Computed values

Calculations on a neutral Zr interstitial in HfZrTaS6 (P312) (27-atom cell) with r2SCAN+rVV10 yield a density of states N(E) averaged over approximately EF ± 0.4 eV of 0.397 states/eV per atom.
With TM, we obtain for Ta2Ru3Co3 (P4mm, #99) a density of states N(E) averaged over approximately EF ± 0.4 eV of 1.086 states/eV per atom.
Calculations on the neutral Ag_Cu defect in TiAgCu4 (F-43m, #216) (24-atom cell, from the pure elements) with MACE-MPA-0 (machine-learned potential) yield a defect formation energy of 0.70 eV.
With LDA, we obtain for the neutral Vac_Ti defect in Ba2LaTi2O7 (I4/mmm, #139) (24-atom cell) a density of states N(E) averaged over approximately EF ± 0.4 eV of 0.516 states/eV per atom.
With HSE06, we obtain for the neutral Vac_Si defect (9-fold site) in MgScPt4Si2 (Amm2, #38) (24-atom cell) a density of states N(E) averaged over approximately EF ± 0.4 eV of 0.276 states/eV per atom.
Calculations on Ti2NbRu6Al3 (P-3m1, #164) with r2SCAN+SOC yield a ΔEf of -0.81 eV per atom.
With PBEsol, we obtain for the Si_In defect in Y4InSnC2 (P-6m2, #187) (1 in 4) (remark: doubtful) a substitution energy E_sub of 0.24 eV.
With PBEsol, we obtain for the neutral Vac_In defect (site 6 of 6) in In6P2As3Sb (P1, #1) (24-atom cell, from the pure elements) a defect formation energy of 3.08 eV.
With r2SCAN+D3(BJ), we obtain for the neutral Ag_In defect (site 2 of 2) in Ti12AgIn3 (P4/mmm, #123) (32-atom cell) a density of states N(E) averaged over approximately EF ± 0.4 eV of 1.250 states/eV per atom.
Calculations on trirutile zinc tantalate(0 0 1) surface (18.3 Å film) with HSE06 yield an E_vac − E_CBM of 4.13 eV.
Calculations on a neutral S vacancy (site 1 of 2) in La6As2SeS3 (C2/m) (36-atom cell, from the pure elements) with r2SCAN yield a defect formation energy of 5.41 eV.
Calculations on Ta3W (P4/mmm, #123) with r2SCAN yield an a-axis lattice constant of 4.615 Å and a lattice constant c of 3.265 Å.